{"formula": "TiSb₂", "sg": "Pnnm", "xc": "r2SCAN+rVV10", "shear modulus μ [GPa]": 54, "tensile modulus [GPa]": 134}